crystal; system; theory; remark; largest opening diameter after removal of the most weakly bound molecule [Å]; fractional coverage based on van der Waals radii; widest opening diameter [Å]; mean vertical distance from the surface to the molecules' topmost atoms [Å]
clean (0001) facet of Ru; full inhibitor layer of imidazole (bound by imidazole → C3H3N2* + ½ H2), 4.4 molecules per nm² in a 1.57 nm² surface cell; r2SCAN+rVV10; this form may be reached only by further steps; 3.0; 0.97; 0.8; 3.5
W(110), with half a layer of O in threefold hollows (2×1); full inhibitor layer of aniline (bound by aniline → C6H6N* + ½ H2), 1.70 nm² cell, 3.5 molecules per nm²; r2SCAN+rVV10; -; 4.4; 0.97; 0.4; 4.8
clean (111) facet of Cu; full inhibitor layer of dichlorodimethylsilane (bound by SiMe2Cl2 → SiC2H6Cl* + Cl*), 2.0 molecules per nm² in a 1.48 nm² surface cell; r2SCAN+rVV10; this layer may not form; 6.6; 0.86; 1.3; 4.1
GaN(0001), with OH on three in four of the top Ga atoms and H2O on the rest; full inhibitor layer of aniline (bound by aniline + OH* → C6H6N* + H2O), 1.05 nm² cell, 2.9 molecules per nm²; r2SCAN+rVV10; "sensitive to the site; some protons have moved; the slab has a lower form; this layer may not form"; 5.5; 0.71; 3.7; 5.0
pristine (100) surface of TiN; full inhibitor layer of tris(dimethylamino)(methyl)silane (bound by SiMe(NMe2)3 → SiC7H20N3* + ½ H2), 1.1 molecules per nm² in a 1.78 nm² surface cell; r2SCAN+rVV10; "its electronic state is in doubt; this layer may not form"; 9.6; 0.67; 4.4; 5.5
amorphous HfO2 with 6.7 OH per nm²; full inhibitor layer of dichlorodimethylsilane (bound by SiMe2Cl2 + H* → SiC2H6Cl* + HCl), 1.19 nm² cell, 3.3 molecules per nm²; r2SCAN+rVV10; one patch of a glass that a learned potential made; 2.9; 0.86; 2.3; 3.1